First-principles data

Task: estimate the HSE06 on r2SCAN geometries result for an In atom (bonded to 6 O; 3.87 Å from the defect) at an O vacancy (charge 0; the missing O was bonded to 1 In, 1 Ga and 2 Zn; nearest metals In at 1.5 Å, Ga at 1.8 Å, Zn at 2.2 Å, Zn at 2.7 Å and Ga at 3.5 Å) in amorphous phase of InGaZnO₄ (3 K/ps quench) (remark: such values missed their lab check, which had only other elements; a learned potential made the glass; includes a lasting rearrangement of the glass).
Answer: nuclear quadrupole interaction constant C_Q(¹¹⁵In) -144 MHz